Crystal & Space group & System & Theory & E_f [eV/atom] & experiment \\
\hline
(S2Cl3)2(SO4) & C2, No. 5 & - & r²SCAN+D4 & -0.48 & - \\
K2Mg5AlPb2 intermetallic & I4/mmm, No. 139 & - & r²SCAN & -0.17 & - \\
Cl2O4 & P21 & - & r²SCAN+D4 & 0.15 & - \\
ordered CaCd1.5Zn0.5 & P63/mmc, No. 194 & - & r²SCAN & -0.33 & - \\
LiScPtZn intermetallic & F-43m, No. 216 & - & r²SCAN & -0.73 & - \\
barium nickel oxide (BaNiO2) & Cmcm, No. 63 & - & GGA-PBE & -1.81 & - \\
Na2AuBi intermetallic & Cmcm, No. 63 & - & r²SCAN & -0.45 & - \\
HgSe3S3 & P-1, No. 2 & - & r²SCAN+rVV10 & 0.04 & - \\
RbCrCl3 & Pm-3m & - & r²SCAN+U+rVV10 & -1.75 & - \\
barium niobium oxide (Ba2Nb5O8) & P4/mmm, No. 123 & - & r²SCAN & -2.60 & - \\
hafnium cobalt arsenide (HfCoAs) & Pnma, No. 62 & - & r²SCAN & -0.77 & - \\
titanium phosphide (TiP) & P63/mmc, No. 194 & no spin & r²SCAN & -1.31 & TiP (hexagonal, P63/mmc): formation enthalpy = -283 kJ/mol (298 K) \\